First-principles data

Task: estimate the HSE06 result for S incorporated on the O sublattice next to C incorporated on the O sublattice in monoclinic HfO2 (charge +1, spin 1/2, on the O site with 3 Hf at a mean 2.08 Å and the O site with 3 Hf at a mean 2.08 Å, about C1 symmetry, nucleus: C with 1 S at 1.72 Å and 3 Hf at 2.20 to 2.37 Å, part of the defect and with the most spin).
Answer: isotropic ¹³C hyperfine coupling a 54.9 MHz, axial ¹³C hyperfine coupling b (A∥ = a + 2b) 57.4 MHz, net spin on the atom (in its Voronoi cell) 0.630 electrons, net s spin on the atom (in its PAW sphere) 0.019 electrons and net p spin on the atom (in its PAW sphere) 0.318 electrons